PBE gives PbSi5Ge6 (P3m1) an electronic DOS in a window of about ±0.4 eV centered on the Fermi energy of 0.113 states/eV per atom.
optB88-vdW predicts that a neutral hafnium self-interstitial (Hf_i) in tetragonal HfH2 (simulation box of 24 atoms) has an electronic DOS in a window of about ±0.4 eV centered on the Fermi energy of 0.254 states/eV per atom.